r²SCAN with half a core hole run on amorphous InGaZnO4, hydroxyl's O at interstitial H (charge +1) (remark: such values missed their lab check; a learned potential made the glass; some sites aren't minima in HSE06; some sites include a lasting rearrangement of the glass) finished: onset energy of oxygen K-shell absorption (0.25 Mb crossing, 1 eV spectral broadening, calibrated with the measured ZnO peak, average of the 6 atoms with bonds to 2 In and 1 Ga) = 533.60 eV, onset energy of oxygen K-shell absorption (0.25 Mb crossing, 1 eV spectral broadening, calibrated with the measured ZnO peak, average of the 4 atoms with bonds to 2 In and 1 Zn) = 533.52 eV, photon energy at which the O K-edge absorption cross-section rises to 0.25 Mb (mean of the 3 sites where the absorber is bonded to 3 In, 1 eV broadening, calibrated on the experimental ZnO peak) = 533.54 eV, onset energy of oxygen K-shell absorption (0.25 Mb crossing, 1 eV spectral broadening, calibrated with the measured ZnO peak, average of the 8 atoms with bonds to 1 In and 1 Ga) = 533.43 eV, site-averaged O K-edge XANES onset energy (8 sites with 1 In, 1 Ga, and 1 Zn nearest neighbors, 0.25 Mb cross-section criterion, 1 eV broadening, energy scale aligned with the measured ZnO peak) = 533.68 eV, onset energy of oxygen K-shell absorption (0.25 Mb crossing, 1 eV spectral broadening, calibrated with the measured ZnO peak, average of the 4 atoms with bonds to 1 In and 1 Zn) = 532.93 eV